Calculated properties

Within r2SCAN+rVV10 with HSE06 band edges, the ZrN(100)/monolayer ZrS2 contact (remark: this method failed a lab check: a barrier's change between two contacts, against spectra) is found to have an electron injection barrier of 0.301 eV and a hole injection barrier of 1.69 eV. rhombohedral InSe(0001) covered by trigonal PtS2(0001) was studied in r2SCAN+rVV10 with HSE06 band edges, where its VBO (PtS2 − InSe) equals -0.199 eV and its CBO (PtS2 − InSe) equals -0.123 eV. the SrZrO3/Pb0.5Sr0.5ZrO3 heterojunction, coherently strained to (001)-oriented NdScO3 was studied in a dielectric-dependent hybrid+SOC (remark: this method failed a lab check: barrier for electrons), where its CBO (Pb0.5Sr0.5ZrO3 − SrZrO3) equals -0.378 eV. face-centered cubic Al(100) on monoclinic ZrO2(110), coincidence cell 2 was studied in r2SCAN+rVV10 (remark: this method failed a lab check: work of separation), where its work of separation per unit area equals 1.24 J/m2. the SnSe2/BiTeBr vdW heterojunction was studied in HSE06 with r2SCAN's spin-orbit shift, where its computed E_g(BiTeBr) equals 1.41 eV and its computed E_g(SnSe2) equals 1.45 eV. Within r2SCAN+rVV10 with HSE06 band edges, tetragonal TeO2(100) covered by rhombohedral Al2O3(01-12) is found to have a VBO (Al2O3 − TeO2) of -1.09 eV and a CBO (Al2O3 − TeO2) of 2.98 eV. Within r2SCAN+rVV10, polar orthorhombic ZrO2(100) on rhombohedral NdAlO3(01-12), coincidence cell 3 is found to have a shortest interfacial contact distance of 1.99 angstrom. Within r2SCAN+rVV10, face-centered cubic Au(100) on eulytine-type Bi4Ge3O12(110) is found to have a shortest interfacial contact distance of 2.15 angstrom and an interface dipole of -0.0772 eV. I41/amd Sn(100) on I4/mmm Bi2O2Se(101) was studied in r2SCAN+rVV10 (remark: this method failed a lab check: work of separation), where its work of separation per unit area equals 0.567 J/m2. the face-centered cubic Au(110)/orthorhombic La4O4Se3(110) interface was studied in r2SCAN+rVV10 with HSE06 band edges (remark: this method failed a lab check: a barrier's change between two metals on one substrate), where its electron injection barrier equals 1.24 eV and its hole injection barrier equals 0.987 eV. cubic Cu3Au(100) on rhombohedral NaHF2(01-12) was studied in r2SCAN+rVV10 (remark: this method failed a lab check: work of separation), where its work of separation per unit area equals 0.343 J/m2. Within r2SCAN, Ir3Si on a-ZrO2 (remark: a learned potential made the glass) is found to have a work function Φ of the detached electrode of 4.97 eV and a work of separation W_sep without relaxation of 1.95 J/m2. the In0.6875Ga0.3125As0.5P0.5/InP heterojunction, coherently strained to (110)-oriented InP was studied in HSE06+SOC, where its CBO (InP − In0.6875Ga0.3125As0.5P0.5) equals 0.178 eV, its VBO (In0.6875Ga0.3125As0.5P0.5 − InP) equals 0.279 eV, its computed E_g(In0.6875Ga0.3125As0.5P0.5) equals 0.928 eV and its computed E_g(InP) equals 1.38 eV. Within r2SCAN+rVV10, face-centered cubic Al(100) on monoclinic MgGeO3(110) (remark: this method failed a lab check: work of separation) is found to have a work of separation per unit area of 0.795 J/m2. the hexagonal YSi2(10-11)/trigonal CaMg2As2(0001) interface, coincidence cell 2 was studied in r2SCAN+rVV10 with HSE06 band edges (remark: this method failed a lab check: a barrier's change between two metals on one substrate), where its electron injection barrier equals 1.18 eV and its hole injection barrier equals 0.664 eV. Within r2SCAN+rVV10, body-centered cubic K(110) on orthorhombic KO(110) is found to have a shortest interfacial contact distance of 2.55 angstrom and an interface dipole of 1.74 eV.